[r2SCAN] gallium zinc oxide (amorphous, 5 Ga per 1 Zn), O atom (bonded to 3 Ga; 1.69 Å from the defect) at an O vacancy with one H 4.0 Å away (charge +1; as H on metal; the missing O was bonded to 3 Ga; the metals nearest to the vacant site are Ga at 1.7 Å, Ga at 2.1 Å, Ga at 2.4 Å, Ga at 3.0 Å and Ga at 3.4 Å) (remark: not checked against measurements; a learned potential made the glass; includes a lasting rearrangement of the glass; without the cell's charged background, about 0.2 eV higher per unit of positive charge; with the core hole its sign may differ): O 1s BE shift (initial state only) vs. mean O BE of the defect-free film = 1.40 eV, defect-induced initial-state shift in the O 1s binding energy of the same atom = 0.91 eV
[r2SCAN] amorphous In-Ga-Zn oxide (In:Ga:Zn = 3:1:1), O atom (bonded to 2 In and 1 Ga; 2.87 Å from the defect) at an O vacancy (charge +2; the missing O was bonded to 3 In and 1 Zn; nearest metals In at 2.2 Å, In at 2.4 Å, Zn at 2.7 Å, In at 2.7 Å and Zn at 2.9 Å) (remark: not checked against measurements; a learned potential made the glass; without the cell's charged background, about 0.2 eV higher per unit of positive charge; with the core hole its sign may differ): O 1s BE shift (initial state only) vs. mean O BE of the defect-free film = -0.05 eV, defect-induced initial-state shift in the O 1s binding energy of the same atom = 0.29 eV
[r2SCAN] amorphous In-Ga oxide (In:Ga = 1:5), O atom (bonded to 3 Ga; 3.66 Å from the defect) at interstitial H (charge -1; as a hydroxyl; nearest metals Ga at 2.6 Å, In at 2.7 Å, Ga at 2.8 Å, Ga at 3.1 Å and Ga at 3.2 Å) (remark: not checked against measurements; a learned potential made the glass; metals trap two of the electrons, and in HSE06 such forms are almost never as stable as charge +1; includes a lasting rearrangement of the glass; without the cell's charged background, about 0.2 eV higher per unit of positive charge; with the core hole its sign may differ): O 1s BE shift (initial state only) vs. mean O BE of the defect-free film = -0.02 eV, defect-induced initial-state shift in the O 1s binding energy of the same atom = 0.03 eV
[r2SCAN] indium zinc oxide (amorphous, 5 In per 1 Zn), O atom (of a hydroxyl; neighbours Zn at 2.01 Å (which has 4 O), In at 2.08 Å (5 O), Zn at 2.30 Å (5 O); H at 1.000 Å; 1.0 Å from the defect) at interstitial H (charge -1; as a hydroxyl; nearest metals Zn at 2.5 Å, Zn at 2.6 Å, In at 2.7 Å, In at 2.7 Å and In at 2.8 Å) (remark: not checked against measurements; a learned potential made the glass; it may ionize in a larger cell; metals trap two of the electrons, and in HSE06 such forms are almost never as stable as charge +1; without the cell's charged background, about 0.2 eV higher per unit of positive charge; with the core hole its sign may differ): O 1s BE shift (initial state only) vs. mean O BE of the defect-free film = -0.17 eV, defect-induced initial-state shift in the O 1s binding energy of the same atom = 0.02 eV
[r2SCAN] In-Ga-Zn oxide (amorphous, 3:2:1 metal atomic ratio), O atom (bonded to 2 In and 1 Ga; 3.71 Å from the defect) at interstitial H (charge -1; as H on metal; nearest metals Zn at 1.7 Å, In at 1.8 Å, In at 2.6 Å, In at 3.3 Å and Ga at 3.7 Å) (remark: not checked against measurements; a learned potential made the glass; usually not the lowest form at this charge; without the cell's charged background, about 0.2 eV higher per unit of positive charge; with the core hole its sign may differ): O 1s BE shift (initial state only) vs. mean O BE of the defect-free film = 0.22 eV, defect-induced initial-state shift in the O 1s binding energy of the same atom = 0.04 eV
[r2SCAN] In-Ga-Zn oxide (amorphous, 1:3:6 metal atomic ratio), O atom (bonded to 3 Ga; 2.65 Å from the defect) at an O vacancy holding one H (charge -1; as H on metal; the missing O was bonded to 1 In, 1 Ga and 2 Zn; nearest metals Zn at 1.9 Å, Zn at 2.0 Å, Ga at 2.0 Å, In at 2.2 Å and Zn at 2.8 Å) (remark: not checked against measurements; a learned potential made the glass; it may ionize in a larger cell; metals trap two of the electrons, and in HSE06 such forms are almost never as stable as charge +1; without the cell's charged background, about 0.2 eV higher per unit of positive charge; with the core hole its sign may differ): O 1s BE shift (initial state only) vs. mean O BE of the defect-free film = 0.06 eV, defect-induced initial-state shift in the O 1s binding energy of the same atom = -0.17 eV
[r2SCAN] indium zinc oxide (amorphous, 2 In per 1 Zn), O atom (bonded to 4 Zn; 2.56 Å from the defect) at an O vacancy holding two H (charge +2; as one H on metal and a hydroxyl; the missing O was bonded to 2 In and 2 Zn; nearest metals Zn at 2.2 Å, In at 2.2 Å, Zn at 2.3 Å, In at 2.6 Å and In at 2.9 Å) (remark: not checked against measurements; a learned potential made the glass; includes a lasting rearrangement of the glass; without the cell's charged background, about 0.2 eV higher per unit of positive charge; with the core hole its sign may differ): O 1s BE shift (initial state only) vs. mean O BE of the defect-free film = 0.43 eV, defect-induced initial-state shift in the O 1s binding energy of the same atom = 0.48 eV
[r2SCAN] In-Ga-Zn oxide (amorphous, 5:1:3 metal atomic ratio), O atom (neighbours Ga at 1.80 Å (which has 4 O), In at 2.18 Å (6 O), In at 2.19 Å (6 O)), undefected host, quenched structure no. 6 (remark: not checked against measurements; a learned potential made the glass): O 1s BE shift (initial state only) vs. mean O BE of the defect-free film = 0.12 eV
[r2SCAN] In-Ga-Zn oxide (amorphous, 2:3:1 metal atomic ratio), O atom (bonded to 2 In and 1 Ga; 2.51 Å from the defect) at interstitial H (charge +1; as a hydroxyl; nearest metals Ga at 2.4 Å, Ga at 2.7 Å, Ga at 2.7 Å, Ga at 3.4 Å and In at 3.5 Å) (remark: not checked against measurements; a learned potential made the glass; without the cell's charged background, about 0.2 eV higher per unit of positive charge; with the core hole its sign may differ): O 1s BE shift (initial state only) vs. mean O BE of the defect-free film = 0.10 eV, defect-induced initial-state shift in the O 1s binding energy of the same atom = 0.33 eV
[r2SCAN] indium gallium oxide (amorphous, 2 In per 1 Ga), O atom (bonded to 3 In and 1 Ga; 3.09 Å from the defect) (the higher in shift of 2 such) at an O vacancy holding one H (charge +1; as H on metal; the missing O was bonded to 2 In and 1 Ga; nearest metals Ga at 1.9 Å, In at 2.1 Å, In at 2.7 Å, In at 3.3 Å and In at 3.5 Å) (remark: not checked against measurements; a learned potential made the glass; without the cell's charged background, about 0.2 eV higher per unit of positive charge; with the core hole its sign may differ): O 1s BE shift (initial state only) vs. mean O BE of the defect-free film = 0.25 eV, defect-induced initial-state shift in the O 1s binding energy of the same atom = 0.03 eV
[r2SCAN] amorphous In-Ga-Zn oxide (In:Ga:Zn = 1:4:1), O atom (neighbours Ga at 1.90 Å (which has 4 O), Ga at 1.99 Å (5 O), In at 2.14 Å (6 O), In at 2.60 Å (5 O); 2.51 Å from the defect) at an O vacancy (charge 0; the missing O was bonded to 1 In and 2 Ga; nearest metals Ga at 1.3 Å, In at 1.9 Å, Ga at 2.0 Å, Zn at 3.3 Å and Ga at 3.4 Å) (remark: not checked against measurements; a learned potential made the glass; with the core hole its sign may differ): O 1s BE shift (initial state only) vs. mean O BE of the defect-free film = 0.33 eV, defect-induced initial-state shift in the O 1s binding energy of the same atom = 0.55 eV
[r2SCAN] In-Ga-Zn oxide (amorphous, 3:1:2 metal atomic ratio), O atom (bonded to 3 In and 1 Zn; 2.42 Å from the defect) at an O vacancy (charge +2; the missing O was bonded to 2 In and 1 Zn; nearest metals Zn at 2.2 Å, In at 2.6 Å, In at 2.6 Å, Zn at 2.9 Å and In at 3.1 Å) (remark: not checked against measurements; a learned potential made the glass; without the cell's charged background, about 0.2 eV higher per unit of positive charge; with the core hole its sign may differ): O 1s BE shift (initial state only) vs. mean O BE of the defect-free film = 0.38 eV, defect-induced initial-state shift in the O 1s binding energy of the same atom = 0.41 eV
[r2SCAN] In-Ga-Zn oxide (amorphous, 4:1:1 metal atomic ratio), O atom (bonded to 3 In and 1 Ga; 3.75 Å from the defect) at an O vacancy with one H 3.6 Å away (charge -1; as H on metal; the missing O was bonded to 2 In, 1 Ga and 1 Zn; the metals nearest to the vacant site are Zn at 1.8 Å, In at 1.8 Å, Zn at 2.5 Å, In at 2.7 Å and In at 3.5 Å) (remark: not checked against measurements; a learned potential made the glass; it may ionize in a larger cell; metals trap two of the electrons, and in HSE06 such forms are almost never as stable as charge +1; without the cell's charged background, about 0.2 eV higher per unit of positive charge; with the core hole its sign may differ): O 1s BE shift (initial state only) vs. mean O BE of the defect-free film = 0.05 eV, defect-induced initial-state shift in the O 1s binding energy of the same atom = 0.09 eV
[r2SCAN] amorphous Ga-Zn oxide (Ga:Zn = 2:1), O atom (bonded to 3 Ga; to 2 Ga and 1 Zn without the defect; 3.03 Å from the defect) at an O vacancy (charge +2; the missing O was bonded to 2 Ga and 1 Zn; nearest metals Ga at 1.9 Å, Ga at 2.2 Å, Zn at 2.5 Å, Ga at 3.4 Å and Ga at 3.5 Å) (remark: not checked against measurements; a learned potential made the glass; without the cell's charged background, about 0.2 eV higher per unit of positive charge; with the core hole its sign may differ): O 1s BE shift (initial state only) vs. mean O BE of the defect-free film = 0.17 eV, defect-induced initial-state shift in the O 1s binding energy of the same atom = 0.48 eV
[r2SCAN] In-Ga-Zn oxide (amorphous, 5:1:6 metal atomic ratio), O atom (bonded to 1 In and 3 Zn; 2.89 Å from the defect) at interstitial H (charge -1; as a hydroxyl; nearest metals Zn at 2.4 Å, In at 2.4 Å, Zn at 2.4 Å, In at 2.5 Å and Zn at 2.9 Å) (remark: not checked against measurements; a learned potential made the glass; the structure isn't a minimum in HSE06; it may ionize in a larger cell; metals trap two of the electrons, and in HSE06 such forms are almost never as stable as charge +1; without the cell's charged background, about 0.2 eV higher per unit of positive charge; with the core hole its sign may differ): O 1s BE shift (initial state only) vs. mean O BE of the defect-free film = 0.08 eV, defect-induced initial-state shift in the O 1s binding energy of the same atom = -0.04 eV
[r2SCAN] amorphous In-Ga-Zn oxide (In:Ga:Zn = 2:1:2), O atom (neighbours Ga at 1.84 Å (which has 4 O), Zn at 2.01 Å (4 O), Zn at 2.07 Å (4 O), In at 2.21 Å (6 O)), defect-free, quenched sample 6 (remark: not checked against measurements; a learned potential made the glass): O 1s BE shift (initial state only) vs. mean O BE of the defect-free film = 0.38 eV